{"formula": "one-dimensional long-period superstructure Cu3Pd (100) surface", "sg": "No. 123", "xc": "r²SCAN", "surface energy [J/m2]": 1.76}
{"formula": "Al5Si", "sg": "Cmmm", "case": "(131) surface", "xc": "r²SCAN", "surface energy [J/m2]": 0.83}
{"formula": "orthorhombic ZrSc4Y (113) surface", "sg": "No. 38", "xc": "r²SCAN", "surface energy [J/m2]": 1.23}
{"formula": "triclinic VAl15Y16O48 (102) surface", "sg": "No. 2", "xc": "r²SCAN", "surface energy [J/m2]": 1.67}
{"formula": "monoclinic N2SeS2O2 (001) surface", "sg": "No. 15", "xc": "r²SCAN+rVV10", "surface energy [J/m2]": 0.14}
{"formula": "orthorhombic AlMgSi (001) surface", "sg": "No. 62", "xc": "GGA-PBEsol", "surface energy [J/m2]": 0.83}
{"formula": "MgZr2Ga2", "sg": "P4/mbm", "case": "(301) surface", "xc": "r²SCAN", "surface energy [J/m2]": 1.82}
{"formula": "orthorhombic In2SrS4 (101) surface", "sg": "No. 62", "xc": "r²SCAN+rVV10", "remark": "perhaps lowered by a distortion", "surface energy [J/m2]": 0.81}
{"formula": "triclinic Ga20La12O47Te (01-1) surface", "sg": "No. 1", "xc": "r²SCAN", "surface energy [J/m2]": 1.01}
{"formula": "columbite-type V2ZnO6 (310) surface", "xc": "r²SCAN", "surface energy [J/m2]": 0.58}
{"formula": "cubic Al2CuO4 (210) surface", "sg": "No. 227", "xc": "r²SCAN", "remark": "perhaps lowered by a distortion", "surface energy [J/m2]": 1.90}
{"formula": "orthorhombic In6Cu6Na (001) surface", "sg": "No. 71", "xc": "r²SCAN", "surface energy [J/m2]": 0.77}
{"formula": "Zr4Pd2N", "sg": "Fd-3m", "case": "(331) surface", "xc": "r²SCAN", "surface energy [J/m2]": 2.06}
{"formula": "monoclinic Bi4K5 (100) surface", "sg": "No. 12", "xc": "r²SCAN+rVV10", "surface energy [J/m2]": 0.23}
{"formula": "tetragonal CuZr4Si (100) surface", "sg": "No. 124", "xc": "r²SCAN", "surface energy [J/m2]": 1.84}
{"formula": "tetragonal Al2CaGe2 (105) surface", "sg": "No. 139", "xc": "r²SCAN", "surface energy [J/m2]": 0.45}